BaLi<sub>2</sub>I<sub>4</sub> (I-42d, #122)
functional: hybrid DFT (HSE06)
remark: with a line 84% as strong at 289 cm⁻¹
ν (strongest IR line, HSE06): 204 1/cm

SnLiI<sub>3</sub> (Cmc2<sub>1</sub>, #36)
functional: HSE06+D3
remark: with a line 88% as strong at 115 cm⁻¹
ν (strongest IR line, HSE06): 216 1/cm

CuNbO3 (R3c)
functional: hybrid DFT (HSE06)
remark: with a line 85% as strong at 522 cm⁻¹
ν (strongest IR line, HSE06): 317 1/cm

MnZnAg<sub>2</sub>O<sub>4</sub> (P2/c, #13)
functional: hybrid DFT (HSE06)
remark: with a line 83% as strong at 410 cm⁻¹
ν (strongest IR line, HSE06): 612 1/cm

ScBi<sub>3</sub>O<sub>6</sub> (R-3, #148)
functional: hybrid DFT (HSE06)
remark: with a line 94% as strong at 310 cm⁻¹
ν (strongest IR line, HSE06): 146 1/cm

BiSr<sub>2</sub>RbO<sub>5</sub> (P2<sub>1</sub>/c, #14)
functional: hybrid DFT (HSE06)
ν (strongest IR line, HSE06): 267 1/cm
HSE06 integrated intensity of the strongest infrared band: 733 km/mol per formula unit
volume-normalised total infrared band strength at the HSE06 level: 28.69 km/mol per Å³
strongest IR line intensity normalized to the sum of all IR intensities, calculated with HSE06: 15 %
highest zone-centre vibrational wavenumber from HSE06, excluding the LO shift: 611 1/cm

orthorhombic perovskite CoYO<sub>3</sub>
functional: hybrid DFT (HSE06)
remark: with a line 97% as strong at 582 cm⁻¹
ν (strongest IR line, HSE06): 440 1/cm

ZnCu<sub>2</sub>SiSeS<sub>3</sub> (Cm, #8)
functional: hybrid DFT (HSE06)
remark: with a line 94% as strong at 506 cm⁻¹
ν (strongest IR line, HSE06): 481 1/cm